Computed values

According to r2SCAN, GaAl$_{3}$BAs$_{5}$ (R3m) (biaxially strained by +0.75% in the (0001) plane) has a volume per atom of 21.4 Å3/atom.

According to PBEsol, Ca$_{4}$Zn$_{3}$CdSi$_{4}$ (Imm2) has a density of states N(E) averaged over approximately E$_{F}$ ± 0.4 eV of 0.258 states/eV per atom, a Hill-averaged shear modulus G$_{H}$ of 41.51 GPa, a Young's modulus (Voigt–Reuss–Hill average) of 100.0 GPa, a highest Gamma-point phonon wavenumber of the calculated cell of 339.2 cm-1, a Poisson's ratio (Hill) of 0.205 and a longitudinal sound speed in the polycrystalline material of 5.396 km s⁻¹.

According to rev-vdW-DF2, AsSeF (P2$_{1}$/m) has a volume per atom of 21.0 Å3/atom.

At the PET-OMAD-S (machine-learned potential) level, Cd$_{2}$MgSTe$_{2}$ (Cm) shows a K$_{0}$ of 43 GPa.

At the r2SCAN level, VP (I4$_{1}$md) (cell parameters taken from WP) shows a density of states N(E) averaged over approximately E$_{F}$ ± 0.2 eV of 0.328 states/eV per atom and a mean magnitude of the group velocity on the Fermi surface of 2.213 10⁵ m/s.

According to PET-OMAD-S (machine-learned potential), LaZnInGa2 (Imm2) has a wavenumber of the lowest-lying optical phonon at the Brillouin zone centre (negative if imaginary) of 41.77 cm-1.

According to HSE06, TiRuFeGe (F-43m) (+3% axial strain in the [001] direction) has a computed band-gap energy of 1.25 eV.

According to LDA, VMoPt4 (Pmmm) (on the lattice of NbMoPt4) has a density of states N(E) averaged over approximately E$_{F}$ ± 0.2 eV of 0.710 states/eV per atom.

At the MS-B86bl level, Ir$_{2}$ZnGa (I4/mmm) shows a density of states N(E) averaged over approximately E$_{F}$ ± 0.4 eV of 0.306 states/eV per atom.

According to r2SCAN, Sc$_{2}$MgO$_{4}$ (R3m) has an effective mass of electrons of 0.81 m0.

According to PET-OMat-S+D3(BJ) (machine-learned potential), MgTe (R-3m) (-1% axial strain in the [11-20] direction) has an energy difference ΔE with respect to the unstrained lattice of 0.462 meV per atom and an axial stress under uniaxial loading (tensile positive) of -0.434 GPa.

According to PET-OMat-S (machine-learned potential), Cd$_{2}$SnSiAsSb$_{3}$ (P1) has a Hill-averaged shear modulus G$_{H}$ of 19.63 GPa, a Young's modulus (Voigt–Reuss–Hill average) of 50.82 GPa, a highest Gamma-point phonon wavenumber of the calculated cell of 326.2 cm-1, an alloy formation enthalpy from the C2 parent compounds Cd$_{2}$Sn$_{2}$AsSb$_{3}$ and Cd$_{2}$Si$_{2}$AsSb$_{3}$ of 1.984 meV per atom, a Poisson's ratio (Hill) of 0.294 and a longitudinal sound speed in the polycrystalline material of 3.579 km s⁻¹.

According to r2SCAN, NaCaLaBr6 (P3) (-0.75% biaxial strain in the (11-20) plane) has a static dielectric constant ε$_{0}$ of 11.3.

At the r2SCAN level, SrTa$_{2}$S$_{5}$O (Cm) (uniaxial strain ∥ [001]: +2%, transverse dimensions constant) (remark: without LO-TO splitting) shows a highest optical phonon frequency at Γ of 550 cm-1.

At the r2SCAN level, B2 VRu (Pm-3m) (+3% biaxial strain in the (110) plane, other dimensions held) shows a density of states N(E) averaged over approximately E$_{F}$ ± 0.2 eV of 1.723 states/eV per atom, a mean magnitude of the group velocity on the Fermi surface of 2.836 10⁵ m/s, an energy difference ΔE with respect to the unstrained lattice of 41.79 meV per atom and an average in-plane normal stress (+ tensile, − compressive) of 15.38 GPa.

At the B1WC level, SnSi3 (Pmmn) (-2.25% biaxial strain in the (010) plane) (remark: doubtful) shows a computed minimum vertical band gap of 0.772 eV.